Computed values

| crystal | symmetry | case | theory | remark | result | experimental value |
|---|---|---|---|---|---|---|
| cesium monofluorophosphate (Cs2PO3F) | Pnma, orthorhombic | - | DFT (r2SCAN) | doubtful | hole eff. mass (directional harmonic avg.) 6.779 m₀ | - |
| wurtzite boron phosphide | - | (11-20)-oriented surface, 7.9 Å slab | DFT (r2SCAN) | - | E_vac − E_CBM 4.5 eV | - |
| Cd2SSe | P3m1 | - | HSE06@PBE | - | calculated largest energy gap near the Fermi level 1.532 eV; calculated occupied-unoccupied gap 1.532 eV | - |
| Ta2Mo2AsP3 | Cm | - | r²SCAN+SOC | - | calculated electronic band gap 0.0 eV | - |
| Cd1 Hg1 Se2 | P3m1, trigonal | (11-20)-oriented surface, 4.4 Å slab | HSEsol | - | E_vac − E_CBM 3.8 eV | - |
| rock-salt barium monoxide | Fm-3m, cubic | (001)-oriented surface, 11.0 Å slab | WC | - | valence band maximum below the vacuum level 2.4 eV | BaO (Fm-3m): ionisation energy = 5 eV (photoemission threshold) |
| wurtzite magnesium telluride | - | aluminum on the magnesium site, 1-in-18 replacement | hybrid DFT (HSE06) | - | calculated largest energy gap near the Fermi level 2.131 eV; calculated occupied-unoccupied gap 0.062 eV; highest spin magnetic moment among all atomic sites 0.175 μ_B | undoped MgTe (β, wurtzite, P63mc): band gap = 3.49 eV (direct) |
| cubic rubidium tetrahydroborate | F-43m, cubic | (001)-oriented surface, 7.0 Å slab | DFT (PBEsol) | - | valence band maximum below the vacuum level 6.4 eV | - |
| D022-TiGa3 | I4/mmm, tetragonal | (100)-oriented surface, 3.8 Å slab | DFT (r2SCAN) | doubtful: it includes the strain energy of another functional's geometry | γ_surf 1.6 J/m² | - |
| Sn4Si3Ge | Cm | - | DFT (PBE) | doubtful | shear modulus (VRH average) 33.43 GPa; Hill Young's modulus EH 82.03 GPa; Poisson's ratio (Hill) 0.227; Vickers hardness HV from an empirical formula 5.047 GPa; longitudinal acoustic velocity (polycrystalline average) 4.544 km s⁻¹; S-wave velocity of the polycrystalline material 2.700 km s⁻¹ | - |
| Al1 Cu1 Ni1 | P3m1, trigonal | platinum on the nickel site, 1-in-9 replacement | DFT (PBE) | - | density of states N(E) averaged over approximately EF ± 0.4 eV 0.585 states/eV per atom | - |
| C1 N2 Nb4 | I-4m2, tetragonal | (100)-oriented surface, 4.4 Å slab | r²SCAN+SOC | doubtful: it includes the strain energy of another functional's geometry | γ_surf 1.7 J/m² | - |